Computed values

According to r²SCAN+rVV10, a surface Al atom (bonded to 3 O, and to Cl of the adsorbate; 0.1 Å below the adsorbate-free surface's top heavy atom) beside reacted SiH2Cl2 (split into ClH2Si (on O) and Cl (on Al)) on bare amorphous Al2O3 (coverage 0.90 per nm²) (remark: one small patch, and a learned potential made the glass; other products may be lower) has a shortest Al-O bond distance of 1.71 Å, a d_max(Al–O) of 1.83 Å and a bond length between surface Al and adsorbate Cl of 2.12 Å.